{"formula": "SnSi4C5", "sg": "P3m1", "xc": "DFT-PBEsol", "frequency of the lowest Γ-point optical mode (negative values denote imaginary frequencies) [1/cm]": 102.3, "mean high-frequency relative permittivity": 7.666}
{"formula": "Ta1 Te4", "sg": "P4/mcc", "xc": "DFT-PBE", "frequency of the lowest Γ-point optical mode (negative values denote imaginary frequencies) [1/cm]": 62.05}
{"formula": "NaMgSb", "sg": "P4/nmm", "case": "-1.2% biaxial strain in the (001) plane", "xc": "SevenNet-l3i5 (machine-learned potential)", "frequency of the lowest Γ-point optical mode (negative values denote imaginary frequencies) [1/cm]": 66.00}
{"formula": "Mo1 N2 Zr1", "sg": "P-6m2", "xc": "PET-OMat-S (machine-learned potential)", "frequency of the lowest Γ-point optical mode (negative values denote imaginary frequencies) [1/cm]": 147.8}
{"formula": "Ba2 Bi1 O6 Ta1", "sg": "R-3", "case": "+1.6% biaxial strain in the (0001) plane, other dimensions held", "xc": "DFT-PBEsol", "frequency of the lowest Γ-point optical mode (negative values denote imaginary frequencies) [1/cm]": 45.55}
{"formula": "B1 Bi1 Pd6 Zn1", "sg": "P-6", "xc": "SevenNet-l3i5 (machine-learned potential)", "frequency of the lowest Γ-point optical mode (negative values denote imaginary frequencies) [1/cm]": 15.76}
{"formula": "antiperovskite Sr3SnO", "case": "-1% uniaxial strain along [110]", "xc": "DFT-PBE", "frequency of the lowest Γ-point optical mode (negative values denote imaginary frequencies) [1/cm]": 75.04}
{"formula": "C1 Si1", "sg": "Amm2", "case": "+3% biaxial strain in the (001) plane, other dimensions held", "xc": "non-SCC DFTB (tight binding)", "frequency of the lowest Γ-point optical mode (negative values denote imaginary frequencies) [1/cm]": 198.4}
{"formula": "O1 Te1 W1", "sg": "P-6m2", "xc": "rev-vdW-DF2", "remark": "doubtful: differences from other cells or methods may come from unequal k-meshes, smearings or other settings", "frequency of the lowest Γ-point optical mode (negative values denote imaginary frequencies) [1/cm]": 13.66}
{"formula": "Ge1 Si1", "sg": "Imm2", "case": "+2% biaxial strain in the (001) plane, other dimensions held", "xc": "GFN1-xTB (tight binding)", "frequency of the lowest Γ-point optical mode (negative values denote imaginary frequencies) [1/cm]": 59.01}
{"formula": "Ga1 Ge1 H1 Sr1", "sg": "P3m1", "xc": "PET-OMAD-S (machine-learned potential)", "frequency of the lowest Γ-point optical mode (negative values denote imaginary frequencies) [1/cm]": 113.3}
{"formula": "Ge1 Si1 Ti2", "sg": "Pmmm", "xc": "DFT-PBEsol", "frequency of the lowest Γ-point optical mode (negative values denote imaginary frequencies) [1/cm]": 91.31}